We ran LAK + Boltzmann transport with a constant mean free path on BaNi2P2 (I4/mmm) (r2SCAN structure) (remark: the same calculation in r2SCAN missed its lab check; a component's sign depends on the scattering that is assumed; so anisotropic that a polycrystal's value can lie far from the mean) and found that its ordinary weak-field Hall coefficient at 295 K (negative if electron-like) (field along a) is -1.13 ×10⁻¹⁰ m³/C, its ordinary weak-field Hall coefficient at 295 K (negative if electron-like) (field along c) is 0.374 ×10⁻¹⁰ m³/C and its ordinary weak-field Hall coefficient at 295 K (negative if electron-like) (averaged over directions) is -0.627 ×10⁻¹⁰ m³/C.
When SrGaGe (P6<sub>3</sub>/mmc, No. 194) (r2SCAN structure) is calculated with r²SCAN + Boltzmann transport with a constant mean free path (remark: this method missed its lab check; the mean Hall coefficient's sign depends on the scattering that is assumed; the bands' parts of the mean Hall coefficient nearly cancel, so unequal scattering could change even its sign), the ordinary weak-field Hall coefficient at 295 K (negative if electron-like) (field along a) is -1.62 ×10⁻¹⁰ m³/C, the ordinary weak-field Hall coefficient at 295 K (negative if electron-like) (field along c) is 4.52 ×10⁻¹⁰ m³/C and the ordinary weak-field Hall coefficient at 295 K (negative if electron-like) (averaged over directions) is 0.426 ×10⁻¹⁰ m³/C.
When L21 Ni<sub>2</sub>CuSn (r2SCAN structure) is calculated with HSE06 + Boltzmann transport with a constant relaxation time (remark: the same calculation in r2SCAN missed its lab check on Hall coefficients for a constant mean free path; the lattice has imaginary phonons at 295 K in one or more functionals), the ordinary weak-field Hall coefficient at 295 K (negative if electron-like) is 0.186 ×10⁻¹⁰ m³/C.
We ran LAK + Boltzmann transport with a constant mean free path on Nb<sub>5</sub>Si<sub>3</sub>B (P6<sub>3</sub>/mcm, No. 193) (r2SCAN structure) (remark: the same calculation in r2SCAN missed its lab check; the mean Hall coefficient's sign depends on the scattering that is assumed) and found that its ordinary weak-field Hall coefficient at 295 K (negative if electron-like) (field along a) is -1.20 ×10⁻¹⁰ m³/C, its ordinary weak-field Hall coefficient at 295 K (negative if electron-like) (field along c) is 4.40 ×10⁻¹⁰ m³/C and its ordinary weak-field Hall coefficient at 295 K (negative if electron-like) (averaged over directions) is 0.668 ×10⁻¹⁰ m³/C.
We ran r²SCAN+SOC + Boltzmann transport with a constant relaxation time on ScAg2 (I4/mmm) (r2SCAN structure) (remark: the same calculation in r2SCAN missed its lab check on Hall coefficients for a constant mean free path; the mean Hall coefficient's sign depends on the scattering that is assumed) and found that its ordinary weak-field Hall coefficient at 295 K (negative if electron-like) (field along a) is -3.10 ×10⁻¹⁰ m³/C, its ordinary weak-field Hall coefficient at 295 K (negative if electron-like) (field along c) is 1.28 ×10⁻¹⁰ m³/C and its ordinary weak-field Hall coefficient at 295 K (negative if electron-like) (averaged over directions) is -1.64 ×10⁻¹⁰ m³/C.
We ran r²SCAN + Boltzmann transport with a constant mean free path on Li<sub>2</sub>Ni<sub>12</sub>P<sub>7</sub> (P-6, No. 174) (r2SCAN structure) (remark: this method missed its lab check; a component's sign depends on the scattering that is assumed; so anisotropic that a polycrystal's value can lie far from the mean) and found that its ordinary weak-field Hall coefficient at 295 K (negative if electron-like) (field along a) is 2.73 ×10⁻¹⁰ m³/C, its ordinary weak-field Hall coefficient at 295 K (negative if electron-like) (field along c) is 0.063 ×10⁻¹⁰ m³/C and its ordinary weak-field Hall coefficient at 295 K (negative if electron-like) (averaged over directions) is 1.84 ×10⁻¹⁰ m³/C.
When Fe2P-type Pt<sub>2</sub>Ge (r2SCAN structure) is calculated with r²SCAN+SOC + Boltzmann transport with a constant relaxation time (remark: the same calculation in r2SCAN missed its lab check on Hall coefficients for a constant mean free path; the mean Hall coefficient's sign depends on the scattering that is assumed), the ordinary weak-field Hall coefficient at 295 K (negative if electron-like) (field along a) is 3.02 ×10⁻¹⁰ m³/C, the ordinary weak-field Hall coefficient at 295 K (negative if electron-like) (field along c) is -9.08 ×10⁻¹⁰ m³/C and the ordinary weak-field Hall coefficient at 295 K (negative if electron-like) (averaged over directions) is -1.02 ×10⁻¹⁰ m³/C.
When MoAl<sub>4</sub> (Cm, No. 8) (r2SCAN structure, axes c < a < b) is calculated with LAK + Boltzmann transport with a constant mean free path (remark: the same calculation in r2SCAN missed its lab check; the mean Hall coefficient's sign depends on the scattering that is assumed; so anisotropic that a polycrystal's value can lie far from the mean), the ordinary weak-field Hall coefficient at 295 K (negative if electron-like) (averaged over directions) is 5.48 ×10⁻¹⁰ m³/C.
We ran RPBE + Boltzmann transport with electron-phonon scattering on B33 HfPt (Cmcm) (axes a < c < b) (remark: the same calculation in r2SCAN missed its lab check on Hall coefficients for a constant mean free path; the lattice has imaginary phonons at 295 K in one or more functionals) and found that its ordinary weak-field Hall coefficient at 295 K (negative if electron-like) (field along a) is -4.44 ×10⁻¹⁰ m³/C, its ordinary weak-field Hall coefficient at 295 K (negative if electron-like) (field along b) is -4.03 ×10⁻¹⁰ m³/C, its ordinary weak-field Hall coefficient at 295 K (negative if electron-like) (field along c) is -3.23 ×10⁻¹⁰ m³/C, its ordinary weak-field Hall coefficient at 295 K (negative if electron-like) (averaged over directions) is -3.90 ×10⁻¹⁰ m³/C and its phonon-limited Hall mobility at 295 K (from the means over directions) is 18 cm²/(V s).
When SrAlSi (P-6m2, No. 187) (r2SCAN structure) is calculated with HSE06 + Boltzmann transport with a constant mean free path (remark: the same calculation in r2SCAN missed its lab check; the mean Hall coefficient's sign depends on the scattering that is assumed), the ordinary weak-field Hall coefficient at 295 K (negative if electron-like) (field along a) is 0.242 ×10⁻¹⁰ m³/C, the ordinary weak-field Hall coefficient at 295 K (negative if electron-like) (field along c) is -2.76 ×10⁻¹⁰ m³/C and the ordinary weak-field Hall coefficient at 295 K (negative if electron-like) (averaged over directions) is -0.757 ×10⁻¹⁰ m³/C.
We ran r²SCAN + Boltzmann transport with electron-phonon scattering on Ca2N (R-3m) (remark: this method missed its lab check on Hall coefficients for a constant mean free path; without dispersion, so weakly bound layers or chains may lie too far apart; so anisotropic that a polycrystal's value can lie far from the mean) and found that its ordinary weak-field Hall coefficient at 295 K (negative if electron-like) (field along a) is -11.3 ×10⁻¹⁰ m³/C, its ordinary weak-field Hall coefficient at 295 K (negative if electron-like) (field along c) is -4.68 ×10⁻¹⁰ m³/C and its ordinary weak-field Hall coefficient at 295 K (negative if electron-like) (averaged over directions) is -9.07 ×10⁻¹⁰ m³/C.
When B2 AuZn (Pm-3m) (r2SCAN structure) is calculated with r²SCAN + Boltzmann transport with a constant relaxation time (remark: this method missed its lab check on Hall coefficients for a constant mean free path; the lattice has imaginary phonons at 295 K in one or more functionals), the ordinary weak-field Hall coefficient at 295 K (negative if electron-like) is 0.143 ×10⁻¹⁰ m³/C.